Simulation summary

We ran r²SCAN+U on magnesium manganese oxide (Mg3Mn2O5) [R-3m] and found that its E_f is -2.6 eV atom⁻¹. When YTa3V2Fe12 [I-4m2] is calculated with DFT (r2SCAN), the E_f is 0.0 eV atom⁻¹. Experimentally, CoTe (P63/mmc) has a formation enthalpy of -39 kJ/mol, or -0.2 eV/atom (298 K). We ran r²SCAN+rVV10 on cobalt(II) telluride (CoTe) [P6_3/mmc] and found that its E_f is -0.1 eV atom⁻¹. When MgGa2GeO6 [P2/c] is calculated with DFT (r2SCAN), the E_f is -2.2 eV atom⁻¹. When SiSe2 (phase not stated) is measured, the formation enthalpy is -177.6 kJ/mol (single crystal, 298.15 K, fluorine combustion calorimetry). When SiSe2 [I-42d] is calculated with r²SCAN+rVV10, the E_f is -0.5 eV atom⁻¹. When Si2CO6 [R-3] is calculated with r²SCAN+rVV10, the E_f is -2.5 eV atom⁻¹. When Ge2SiO6 [Pbcn] is calculated with hybrid DFT (HSE06), the E_f is -2.0 eV atom⁻¹. When PbSnS3 [Pnma] is calculated with r²SCAN+rVV10, the E_f is -0.6 eV atom⁻¹. We ran r²SCAN+rVV10 on cadmium indium selenide (Cd3In4Se9) [C2] and found that its E_f is -0.7 eV atom⁻¹. We ran DFT-PBEsol on La2MnGa10 [I4/mmm] and found that its E_f is -0.4 eV atom⁻¹. We ran DFT (r2SCAN) on palladium hafnium oxide (PdHfO4) [Cmmm] and found that its E_f is -2.1 eV atom⁻¹. When aluminum niobium oxide (AlNb3O6) [R3m] is calculated with DFT (r2SCAN), the E_f is -2.7 eV atom⁻¹. We ran r²SCAN+rVV10 on BaGa2GeTe5 [P-1] and found that its E_f is -0.7 eV atom⁻¹. When niobium vanadium sulfide (NbVS3) [P-6m2] is calculated with r²SCAN+rVV10, the E_f is -1.2 eV atom⁻¹. When sodium strontium technetium oxide (NaSr2TcO6) [P2_1/c] is calculated with DFT (r2SCAN), the E_f is -2.3 eV atom⁻¹. When GaSbPo2 [R-3m] is calculated with r²SCAN+D4, the E_f is 0.0 eV atom⁻¹. When ScOsO4 [P21/c] is calculated with DFT (r2SCAN), the E_f is -2.3 eV atom⁻¹. We ran DFT (r2SCAN) on potassium sodium ruthenium oxide (K3NaRu2O8) [C2/c] and found that its E_f is -1.5 eV atom⁻¹. We ran r²SCAN+rVV10 on niobium monofluoride (NbF) [C2/m] and found that its E_f is -2.0 eV atom⁻¹. We ran DFT (r2SCAN) on calcium gold aluminum oxide (CaAuAlO4) [P2_1/c] and found that its E_f is -2.2 eV atom⁻¹. When Sr2TiSiO6 [P4/mmm] is calculated with DFT (r2SCAN), the E_f is -3.2 eV atom⁻¹. When nickel vanadium oxide (Ni3VO5) [P6_3/mmc] is calculated with r²SCAN+U, the E_f is -1.5 eV atom⁻¹. We ran DFT (r2SCAN) on the Zr-Ta-Zn compound ZrTa2Zn [F-43m] and found that its E_f is 0.1 eV atom⁻¹. We ran DFT (r2SCAN) on copper molybdenum oxide (Cu5MoO4) [P-3] and found that its E_f is -0.8 eV atom⁻¹.